Simulation summary

crystal  space group  case  theory  remark  result
Si(100)-(2×1), with one H on each dimer atom  -  one impact of a neutral 25 eV He atom, incident along the normal, aimed at a point 0.1 Å from the highest Si atom, on a line that passes 0.58 Å from H 1.4 Å above the top and 0.10 Å from Si at the top, slab at 0 K, at the moment of the greatest force on the projectile  r2SCAN molecular dynamics  one trajectory, not a mean  force on the projectile 38.1 eV/Å; distance from the projectile to the nearest Si atom 0.98 Å; depth of the projectile (below the host's highest atom, negative above it) -0.82 Å; kinetic energy of the projectile 4.81 eV
Mg at the Σ11 [1-10] symmetric tilt grain boundary with (332) boundary plane in fcc Al  -  substituting for Al, 2.67 solute atoms per nm²  r2SCAN + Landauer transport  this method missed its lab check on pure metals' clean boundaries; may not be converged  specific resistance added to the clean boundary's 0.002 fΩ m²; specific resistance 0.369 fΩ m²; mean electron reflection probability 33.9 %; Landauer conductance per area 0.9187 ×10¹⁵ S/m²
AlO/RuAl(110) with mixed Al/Ru termination  -  -  r2SCAN+rVV10//rev-vdW-DF2  the same calculation in rev-vdW-DF2 missed its lab check; the slab's lower magnetic state isn't used  formation energy (against Al(s), H2O(g) and H2(g)) -1.47 eV
amorphous SiO2 with free surface OH in reconstructed form, with HF added at 0.7 per nm²  -  recoil ejection of F from the surface, kick along the outward normal to the F atom, which has 1 F-Si bond to the surface and is outermost, 1.45 nm² cell at 0 K, one trajectory after a recoil of 8.694 eV  r2SCAN molecular dynamics  a learned potential made the glass  gain in potential energy (at 5.97 fs) 1.86 eV; gain in potential energy (at 13.03 fs) 3.97 eV; gain in potential energy (at 21.64 fs) 5.49 eV; gain in potential energy (at 30.64 fs) 6.20 eV; gain in potential energy (at 42.64 fs) 6.55 eV; gain in potential energy (at 54.64 fs) 6.82 eV
baddeleyite (ZrO2)  -  Cl-Ca pair (Cl_O–Ca_Zr), charge 0, spin 1/2, on the O site with 3 Zr at a mean 2.09 Å, about C1 symmetry, nucleus: Zr with 7 O at 2.07 to 2.29 Å and 1 Cl at 2.87 Å, 2.13 Å from the atom with the most spin  r2SCAN on HSE06 geometries  this charge is never the stable one  quadrupole coupling eQVzz/h of ⁹¹Zr -24.9 MHz; net spin on the atom (in its Voronoi cell) -0.011 electrons
gas-phase oxygen transfer Mo(EtCp)2 + N2O → MoO(EtCp)2 + N2  -  -  transition-state theory with Eckart tunneling on ωB97M-V//ωB97X-D3(BJ)  this method missed its lab check on rates; in ωB97M-V at 300 °C it's limited by collisions, so only an upper bound; needs a change of spin, so may be far slower; another path, which needs no crossing of spins, may set the rate; overstated, as the saddle lies below the reactants; a far lower saddle may exist  log10 of the rate constant in cm³ molecule⁻¹ s⁻¹ (100 °C, singlet path, high-pressure limit) -9.4; log10 of the rate constant in cm³ molecule⁻¹ s⁻¹ (200 °C, singlet path, high-pressure limit) -9.4; log10 of the rate constant in cm³ molecule⁻¹ s⁻¹ (300 °C, singlet path, high-pressure limit) -9.4; log10 of the rate constant in cm³ molecule⁻¹ s⁻¹ (400 °C, singlet path, high-pressure limit) -9.7
TaSi2  P6_222, no. 180  In atom occupying a Si lattice site (In_Si), rich limits set by the pure elements or spontaneous vacancies, ignoring other compounds  RPBE on r2SCAN geometries  not checked against measurements  solution energy (Ta-rich, In from bulk In) 1.34 eV; solution energy (Si-rich, In from bulk In) 2.01 eV
silicon dangling bond backed by two Si and one Ge near the interface of HfO2/SiO2 on Si0.75Ge0.25(001) biaxially strained to Si  -  0.4 Å into the Si0.75Ge0.25 from interface 1, the upper (001) face of Si0.75Ge0.25 against SiO2, total charge -1, reaction: Si-H + H in a bond of the channel → bare Si + H2  r2SCAN + harmonic transition-state theory  one path at one site in one model; the bonds that change differ from those named; only H's modes are counted; no tunnelling; the same calculation in HSE06 missed its lab check  kinetic isotope effect on the forward rate, hydrogen over deuterium (at 125 °C) 3.3; kinetic isotope effect on the forward rate, hydrogen over deuterium (at 400 °C) 2.1; kinetic isotope effect on the reverse rate, hydrogen over deuterium (at 125 °C) 3.8; kinetic isotope effect on the reverse rate, hydrogen over deuterium (at 400 °C) 2.6
ScAl  Pm-3m, no. 221  Co diffusion by exchange with a vacancy, on Al's site, paired with a vacancy of Al  PBEsol on r2SCAN geometries  not checked against measurements  solute-vacancy binding energy (positive if they attract) 0.16 eV
solution-phase (water) cleavage of Si-H in cluster SiH(CH3)2-H representing H-rich SiC or SiCO, by HF2⁻  -  3 further explicit waters, etchant at 1 mol/L, direct path with no adduct  r2SCAN-D4/SMD//B3LYP-D4  this method missed its lab check  Gibbs energy barrier at 25 °C (largest rise from the reactants or any minimum reached first) 77.5 kJ/mol; log10 of the Eyring rate per bond in s⁻¹ (25 °C, 1 mol/L of etchant) -0.8
MgO  Fm-3m, no. 225  N atom occupying an O lattice site (N_O), neutral, 1 unpaired electron  HSE06 (partly with r2SCAN force constants) + T-matrix  not checked against measurements; leaves out scattering by the defect's spin or reorientation; the change in the bonds probably reaches beyond the atoms calculated  lowest resonant phonon-scattering frequency (sharp or broad, from the scattering phase shifts) 11 THz
m-phase HfO2(001) on an amorphous SiO2 layer  -  O atom (bonded to 1 H at 1.03 Å, 1 Si at 1.63 Å and 1 Hf at 2.17 Å; bonded to the added H; 0.8 Å into the amorphous SiO2 from the interface) at interstitial H (charge +1; 0.6 Å into the amorphous SiO2 from the interface) in a stack  PBEsol ΔSCF on HSE06 geometries  atoms' shifts narrowly missed their lab check; one small model of the interface; includes this model's interface dipole  core-level O 1s binding-energy shift (relative to the mean line inside the monoclinic HfO2 without the defect) 2.41 eV; initial-state part of the O 1s shift (relative to the mean line inside the monoclinic HfO2 without the defect) 1.11 eV; final-state (screening) part of the O 1s shift (relative to the mean line inside the monoclinic HfO2 without the defect) 1.30 eV
rutile SnO2  P4_2/mnm, no. 136  Rh atom occupying a Sn lattice site (Rh_Sn), charge 0, spin 1/2, about D2h symmetry, nucleus: Sn with 6 O at 2.06 to 2.07 Å, 4.76 Å from the atom with the most spin, mean of 4 alike  r2SCAN on HSE06 geometries  -  net spin on the atom (in its Voronoi cell) 0.000 electrons
stibnite Sb2S3  Pnma  W on Sb's site, on the 4c site with 5 S neighbours at a mean 2.70 Å  HSE06 hybrid DFT  -  distance from the W atom to its nearest neighbour, S (charge 0) 2.42 Å; displacement of the W atom from the lattice site (charge 0) 0.26 Å; distance from the W atom to its nearest neighbour, S (charge -2) 2.43 Å; displacement of the W atom from the lattice site (charge -2) 0.28 Å
SiO2/Si0.75Ge0.25(001) system with the in-plane lattice parameter fixed to that of Si  -  Si atom (bonded to 3 O at 1.62 to 1.65 Å and 1 Si at 2.56 Å; 1.3 Å from the defect's centre; 1.7 Å into the amorphous SiO2 from the interface) at an O vacancy (charge 0; 2.2 Å into the amorphous SiO2 from the interface) in a stack  PBEsol ΔSCF on HSE06 geometries  atoms' shifts narrowly missed their lab check; one small model of the interface; the alloy is an ordered stand-in; the frozen core made Si's shifts 12% too large in test molecules; includes this model's interface dipole  core-level Si 2p binding-energy shift (relative to the mean line inside the Si0.75Ge0.25 without the defect) 2.93 eV; initial-state part of the Si 2p shift (relative to the mean line inside the Si0.75Ge0.25 without the defect) 1.51 eV; final-state (screening) part of the Si 2p shift (relative to the mean line inside the Si0.75Ge0.25 without the defect) 1.42 eV
reconstructed bare monoclinic HfO2(001) with O then replaced by S at 11.4 per nm²  -  recoil ejection of S from the surface, kick along the outward normal to the S atom, which has 6 S-Hf bonds to the surface and lies 1.84 Å below the highest atom, 1.06 nm² cell at 0 K, one trajectory after a recoil of 10.09 eV  r2SCAN molecular dynamics  -  gain in potential energy (at 6.99 fs) 0.60 eV; gain in potential energy (at 14.35 fs) 1.81 eV; gain in potential energy (at 21.02 fs) 3.09 eV; gain in potential energy (at 30.2 fs) 4.63 eV; gain in potential energy (at 41.37 fs) 5.99 eV; gain in potential energy (at 52.92 fs) 7.09 eV
amorphous InGaZnO4 of low density (4.75 g/cm³)  -  O atom (neighbours Ga at 1.82 Å (which has 4 O), Ga at 1.83 Å (4 O); 3.11 Å from the defect) at an O vacancy (charge 0; the missing O was bonded to 2 In, 1 Ga and 1 Zn; nearest metals Ga at 2.0 Å, Zn at 2.5 Å, In at 2.6 Å, In at 2.9 Å and Zn at 3.3 Å), 1 eV broadening, energy scale calibrated to ZnO's measured peak  r2SCAN with half a core hole  not checked against measurements; a learned potential made the glass  peak cross-section of the O K-edge absorption (1st of 2 peaks) 1.21 Mb; peak cross-section of the O K-edge absorption (2nd of 2 peaks) 0.62 Mb
alpha-Al2O3  R-3c, no. 167  N-Ge pair (N_O–Ge_Al), charge +1, spin 1/2, about C1 symmetry, nucleus: O with 4 Al at 1.86 to 2.05 Å, 2.7 Å from the atom with the most spin, mean of 2 alike  r2SCAN on HSE06 geometries  -  quadrupole coupling eQVzz/h of ¹⁷O 2.27 MHz; net spin on the atom (in its Voronoi cell) 0.047 electrons
hexagonal GaN  -  Be-Mn pair (Be_i–Mn_Ga), charge +1, spin 5/2, about Cs symmetry, nucleus: Ga with 4 N at 1.91 to 2.00 Å and 1 Be at 2.61 Å, 3.49 Å from the atom with the most spin, mean of 2 alike  DD-PBE0 on HSE06 geometries  the isotropic part lacks core polarization  isotropic ⁶⁹Ga hyperfine coupling a 6.72 MHz; axial ⁶⁹Ga hyperfine coupling b (A∥ = a + 2b) 0.63 MHz
TaN  P-6m2, no. 187  decohesion between adjacent (01-12) planes, WC-type structure, cut between atomic planes 0.42 Å apart, with N outermost on one side and Ta on the other  r2SCAN meta-GGA  r2SCAN probably overstates the clean faces' magnetism  rigid separation energy (at a rigid opening of 0.15 Å) 0.331 J/m²; rigid separation energy (at a rigid opening of 0.3 Å) 1.122 J/m²; rigid separation energy (at a rigid opening of 0.45 Å) 2.137 J/m²; rigid separation energy (at a rigid opening of 0.52 Å) 2.640 J/m²; rigid separation energy (at a rigid opening of 0.6 Å) 3.215 J/m²; rigid separation energy (at a rigid opening of 0.8 Å) 4.566 J/m²
aqueous reaction of NH3 with Si(NH2)3–NH2 (a molecular model of silicon nitride) to cleave the Si–N linkage  -  3 further explicit waters, etchant at 1 mol/L, associative path  r2SCAN-D4/SMD//B3LYP-D4  this method missed its lab check; the change with temperature is unreliable; ωB97M-V's Si-N barriers are far below those from measured etch rates  log10 of the Eyring rate per bond in s⁻¹ (80 °C, 1 mol/L of etchant) 3.2
Mo  Im-3m, no. 229  Cu_Mo + N_i defect complex, 108-site supercell, 2.49 Å apart, sharing 2 host neighbours, N beside 5 Mo  PBEsol on rescaled r2SCAN geometries  not checked against measurements; the interaction reaches far, so further shells and periodic images may matter  binding energy (positive if they attract) 0.032 eV
monoclinic ZrO2(010) between TiN(001) electrodes with 5.5 more O per nm²  -  O atom (bonded to 2 Zr at 1.98 to 2.39 Å and 1 Ti at 1.99 Å; 2.7 Å from the defect's centre; 2.1 Å into the monoclinic ZrO2(010) from the electrode's outer plane) at Cl on N's site (in the electrode's outer plane) in a stack  PBEsol ΔSCF on r2SCAN geometries  atoms' shifts narrowly missed their lab check; one small model of the interface; the shift's zero is unsure by a few tenths of an eV  core-level O 1s binding-energy shift (relative to the mean line 3 to 5.5 Å from the metal in the monoclinic ZrO2(010) without the defect) -0.70 eV; initial-state part of the O 1s shift (relative to the mean line 3 to 5.5 Å from the metal in the monoclinic ZrO2(010) without the defect) -0.26 eV; final-state (screening) part of the O 1s shift (relative to the mean line 3 to 5.5 Å from the metal in the monoclinic ZrO2(010) without the defect) -0.44 eV
ZrSiO4  I41/amd  Al on Si's site next to Y on Zr's site, charge -1, spin 1/2, about Cs symmetry, nucleus: O with 1 Al at 1.80 Å, 1 Zr at 2.28 Å and 1 Y at 2.30 Å, with the most spin  HSE06 hybrid DFT  -  principal ¹⁷O hyperfine value (smallest in size) 82.5 MHz; principal ¹⁷O hyperfine value (middle in size) 85.4 MHz; principal ¹⁷O hyperfine value (largest in size) -299 MHz; core-polarization part of the isotropic ¹⁷O hyperfine coupling 107 MHz